Computed values

formula; symmetry; system; method; theoretical bandgap [eV]
CdHgS₂; No. 115; -; DFT (r2SCAN); 0.61
TaIrRhZn; No. 44; -; hybrid DFT (HSE06); 0.00
La₄Ru₄Si₃Ge; No. 107; under 1.5 GPa; hybrid DFT (HSE06); 0.00
GeSi₃C₆; No. 8; under 10 GPa; HSEsol; 0.00